Calculated properties

crystal & symmetry & functional & energy of formation [eV/atom] \\
\hline
intermetallic TiTa$_5$Ru$_6$ & Immm & r²SCAN & -0.46 \\
Ag$_2$EuSiSe$_4$ & I222 & r2SCAN+rVV10 & -0.84 \\
intermetallic Sr$_2$RhIr$_3$Sn$_4$ & P-4m2 & r²SCAN & -0.57 \\
PbLaO & P4/nmm & r²SCAN & -2.35 \\
K$_3$SnAs$_3$ (potassium tin arsenide) & Cm & r2SCAN+rVV10 & -0.51 \\
PbTcP$_2$O$_8$ & C2/m & r²SCAN & -2.09 \\
TiAsSe & Immm & r²SCAN & -0.98 \\
half-Heusler PtGdSb & - & r²SCAN & -1.30 \\
intermetallic PdCu$_{12}$Au$_3$ & P4/mmm & r²SCAN & -0.06 \\
K2USe3 & No. 12 & r2SCAN+rVV10 & -1.61 \\
Ba$_3$Fe$_2$TcO$_9$ (barium iron technetium oxide) & P-3m1 & r2SCAN+U & -2.40 \\
intermetallic Rh$_2$Pt$_3$Cu & P4/mmm & r²SCAN & -0.07 \\
intermetallic Fe$_2$Co$_3$Pt$_3$ & Pmmm & r²SCAN & -0.22 \\
TlMnPuCl$_6$ (thallium manganese plutonium chloride) & P-31c & r2SCAN+U & -1.89 \\
Y$_2$Rh$_3$IrSi$_4$ (yttrium rhodium iridium silicide) & P-4m2 & r²SCAN & -1.13 \\
PaTcO5 & C2/c & r²SCAN & -2.65 \\
intermetallic HfZr$_5$Co$_6$ & Immm & r²SCAN & -0.33 \\
intermetallic TiNbZn & Fmm2 & r²SCAN & -0.11 \\
Zr2NiBi & P21/m & r²SCAN & -0.41 \\
W$_6$NaCCl$_{18}$ & P1 & r2SCAN+U+rVV10 & -0.94 \\
intermetallic Pt$_{12}$In$_3$Ga & P4/mmm & r²SCAN & -0.44 \\
C$_{14}$H$_{30}$CuN$_8$O$_2$S$_2$ & P-1 & r2SCAN+rVV10 & -0.17 \\
AgAu$_2$F$_8$ (silver gold fluoride) & P-1 & r2SCAN+rVV10 & -1.24 \\
SrTaO$_2$N (strontium tantalum oxynitride) & Cc & r²SCAN & -2.68 \\